## Zn₆HgCdTe₈ (Cm)
Stillinger-Weber (force field) results
shear modulus (Hill average): 19.51 GPa
Young's modulus (Hill average): 51.77 GPa
Poisson's ratio (Hill average): 0.327
longitudinal speed of sound in a polycrystal: 3.543 km/s
transverse speed of sound in a polycrystal: 1.797 km/s
elastic Debye temperature: 193.8 K